Computed values

Q: What does r²SCAN+rVV10 give for C2H6O6Sr (P212121, orthorhombic)?
A: The principal EFG component V_zz at the Sr site is 3.06 ×10²¹ V/m², the η_Q(Sr) is 0.98, the Sr quadrupolar coupling constant C_Q (absolute value) is 22.5 MHz and the highest ν_NQR(Sr) is 3.44 MHz.

Q: What does r²SCAN give for AgO8ScW2 (C2/c, monoclinic)?
A: The principal EFG component V_zz at the Ag site is -3.07 ×10²¹ V/m², the η_Q(Ag) is 0.51, the principal EFG component V_zz at the Sc site is -2.24 ×10²¹ V/m², the η_Q(Sc) is 1, the Sc quadrupolar coupling constant C_Q (absolute value) is 11.9 MHz and the highest ν_NQR(Sc) is 2.28 MHz.

Task: estimate the r²SCAN result for Fe3In2S2 (R-3m).
Answer: principal EFG component V_zz at the Fe site -3.53 ×10²¹ V/m², η_Q(Fe) 0.34, principal EFG component V_zz at the S site -1.65 ×10²¹ V/m², η_Q(S) 0.00, S quadrupolar coupling constant C_Q (absolute value) 2.76 MHz and highest ν_NQR(S) 1.38 MHz

Task: estimate the r²SCAN result for MgZrIn6 (P4/mmm).
Answer: principal EFG component V_zz at the Mg site -0.55 ×10²¹ V/m², η_Q(Mg) 0.00, Mg quadrupolar coupling constant C_Q (absolute value) 2.64 MHz, highest ν_NQR(Mg) 0.791 MHz, principal EFG component V_zz at the Zr site 0.34 ×10²¹ V/m² and η_Q(Zr) 0.00

Q: What does r²SCAN give for Cu2GaTi3 (P4/mmm, tetragonal)?
A: The principal EFG component V_zz at the Cu site is -2.97 ×10²¹ V/m², the η_Q(Cu) is 0.00, the Cu quadrupolar coupling constant C_Q (absolute value) is 15.8 MHz, the highest ν_NQR(Cu) is 7.91 MHz, the principal EFG component V_zz at the Ga site is -8.40 ×10²¹ V/m² and the η_Q(Ga) is 0.00.

Task: estimate the r²SCAN+rVV10 result for Y3ScTe4 (Cmmm).
Answer: principal EFG component V_zz at the Sc site -0.03 ×10²¹ V/m²

Task: estimate the r²SCAN+rVV10 result for BaBr6MgRb2 (P21/c, monoclinic).
Answer: principal EFG component V_zz at the Rb site -1.90 ×10²¹ V/m², η_Q(Rb) 0.17, Rb quadrupolar coupling constant C_Q (absolute value) 6.15 MHz, highest ν_NQR(Rb) 3.09 MHz, principal EFG component V_zz at the Ba site 1.24 ×10²¹ V/m² and η_Q(Ba) 0.13

Q: What does r²SCAN give for CHfInZr2 (P4/mmm, tetragonal)?
A: The principal EFG component V_zz at the Hf site is -58.7 ×10²¹ V/m², the η_Q(Hf) is 0.00, the Hf quadrupolar coupling constant C_Q (absolute value) is 4782 MHz, the highest ν_NQR(Hf) is 1025 MHz, the principal EFG component V_zz at the Zr site is -22.6 ×10²¹ V/m² and the η_Q(Zr) is 0.03.

Task: estimate the r²SCAN result for Mg5Au4Ga4 (I4/m).
Answer: principal EFG component V_zz at the Ga site 4.33 ×10²¹ V/m², η_Q(Ga) 0.31, Ga quadrupolar coupling constant C_Q (absolute value) 17.9 MHz and highest ν_NQR(Ga) 9.09 MHz

Q: What does r²SCAN+rVV10 give for CeI2Br2 (C2/c)?
A: The principal EFG component V_zz at the Br site is 4.76 ×10²¹ V/m², the η_Q(Br) is 0.53, the Br quadrupolar coupling constant C_Q (absolute value) is 35.5 MHz and the highest ν_NQR(Br) is 18.6 MHz.

Task: estimate the r²SCAN result for MgB2O(OH)6 (P42/n).
Answer: principal EFG component V_zz at the Mg site 0.77 ×10²¹ V/m², η_Q(Mg) 0.74, Mg quadrupolar coupling constant C_Q (absolute value) 3.70 MHz, highest ν_NQR(Mg) 1.02 MHz, principal EFG component V_zz at the B site 0.36 ×10²¹ V/m² and η_Q(B) 0.90

Task: estimate the r²SCAN result for AgLiNp2O2Te2 (P-4m2, tetragonal).
Answer: principal EFG component V_zz at the Te site -13.1 ×10²¹ V/m² and η_Q(Te) 0.63

Q: What does r²SCAN+U give for CuFeAtO6 (P42nm)?
A: The principal EFG component V_zz at the At site is -7.77 ×10²¹ V/m² and the η_Q(At) is 0.91.

Q: What does r²SCAN+rVV10 give for ZrI5 (P-1)?
A: The principal EFG component V_zz at the Zr site is -6.95 ×10²¹ V/m², the η_Q(Zr) is 0.97, the Zr quadrupolar coupling constant C_Q (absolute value) is 29.6 MHz and the highest ν_NQR(Zr) is 7.85 MHz.

Task: estimate the r²SCAN result for CuF8H2Rb (C2/m, monoclinic).
Answer: principal EFG component V_zz at the Rb site 3.63 ×10²¹ V/m², η_Q(Rb) 0.90, Rb quadrupolar coupling constant C_Q (absolute value) 11.7 MHz, highest ν_NQR(Rb) 6.60 MHz, principal EFG component V_zz at the Cu site 1.07 ×10²¹ V/m² and η_Q(Cu) 0.62

Task: estimate the r²SCAN result for Ni4Si6Sr (I-42m, tetragonal).
Answer: principal EFG component V_zz at the Sr site 8.00 ×10²¹ V/m², η_Q(Sr) 0.00, Sr quadrupolar coupling constant C_Q (absolute value) 59.0 MHz, highest ν_NQR(Sr) 9.83 MHz, principal EFG component V_zz at the Ni site -1.65 ×10²¹ V/m² and η_Q(Ni) 0.95

Q: What does r²SCAN+rVV10 give for Ce2K3S6Ti (C2/m, monoclinic)?
A: The principal EFG component V_zz at the Ti site is 6.06 ×10²¹ V/m², the η_Q(Ti) is 0.39, the Ti quadrupolar coupling constant C_Q (absolute value) is 36.2 MHz and the highest ν_NQR(Ti) is 7.64 MHz.

Q: What does r²SCAN give for CaLu2 (Fd-3m, cubic)?
A: The principal EFG component V_zz at the Ca site is 0.00 ×10²¹ V/m², the principal EFG component V_zz at the Lu site is -6.16 ×10²¹ V/m², the η_Q(Lu) is 0.00, the Lu quadrupolar coupling constant C_Q (absolute value) is 520 MHz and the highest ν_NQR(Lu) is 111 MHz.

Task: estimate the r²SCAN result for SrSn2F6 (C2/c).
Answer: principal EFG component V_zz at the Sr site -5.17 ×10²¹ V/m², η_Q(Sr) 0.24, Sr quadrupolar coupling constant C_Q (absolute value) 38.1 MHz, highest ν_NQR(Sr) 6.32 MHz, principal EFG component V_zz at the Sn site -24.8 ×10²¹ V/m² and η_Q(Sn) 0.11

Task: estimate the r²SCAN result for MnNb3Se6 (P6322, hexagonal).
Answer: principal EFG component V_zz at the Mn site -2.60 ×10²¹ V/m², η_Q(Mn) 0.00, Mn quadrupolar coupling constant C_Q (absolute value) 20.8 MHz, highest ν_NQR(Mn) 6.23 MHz, principal EFG component V_zz at the Se site 5.78 ×10²¹ V/m² and η_Q(Se) 0.75

Task: estimate the r²SCAN+rVV10 result for As2SSe2 (R-3m, rhombohedral).
Answer: principal EFG component V_zz at the S site 2.99 ×10²¹ V/m², η_Q(S) 0.00, S quadrupolar coupling constant C_Q (absolute value) 5.01 MHz and highest ν_NQR(S) 2.51 MHz

Task: estimate the r²SCAN result for AsBiCd2O6 (Cmc21, orthorhombic).
Answer: principal EFG component V_zz at the Bi site -34.2 ×10²¹ V/m², η_Q(Bi) 0.26, Bi quadrupolar coupling constant C_Q (absolute value) 349 MHz, highest ν_NQR(Bi) 57.8 MHz, principal EFG component V_zz at the Cd site -8.18 ×10²¹ V/m² and η_Q(Cd) 0.91

Q: What does r²SCAN give for YZrIn6 (P4/mmm)?
A: The principal EFG component V_zz at the Y site is 1.66 ×10²¹ V/m², the η_Q(Y) is 0.00, the principal EFG component V_zz at the Zr site is -2.30 ×10²¹ V/m², the η_Q(Zr) is 0.00, the Zr quadrupolar coupling constant C_Q (absolute value) is 9.79 MHz and the highest ν_NQR(Zr) is 2.94 MHz.

Q: What does r²SCAN+rVV10 give for BrCLiO2 (Pmmn, orthorhombic)?
A: The principal EFG component V_zz at the Li site is -0.087 ×10²¹ V/m², the η_Q(Li) is 0.66, the Li quadrupolar coupling constant C_Q (absolute value) is 0.085 MHz, the highest ν_NQR(Li) is 0.045 MHz, the principal EFG component V_zz at the C site is -3.67 ×10²¹ V/m² and the η_Q(C) is 0.11.